tetragonal rutile tin dioxide, arsenic substituting for oxygen (As_O), charge state +5, As relaxed off-center, resembling an interstitial–vacancy pair by r2SCAN (remark: its structure depends on the supercell's size) -> interatomic distance from As to its 3rd nearest Sn among the neighbours of As and of its original site 3.48 Å, stretching constant k(As–Sn) for the 3rd nearest Sn among atoms neighboring As or its starting site 2.2 eV/Å², 4th shortest As···O contact distance among O atoms adjacent to As or to its initial position 3.64 Å, As–O bond-stretching force constant (4th closest O atom among the neighbours of As and of its original site) -0.3 eV/Å²
reaction N2H4* → 2 NH2* on Ru(10-15) precovered with 0.6 cymene per nm², 1.69 nm² cell, cymene: p-cymene by rev-vdW-DF2 (remark: this method missed its lab check on clean surfaces' barriers; the search may have missed a lower arrangement of the layer; any barrier to entering the layer is left out) -> TS energy vs. gas-phase reactant -1.42 eV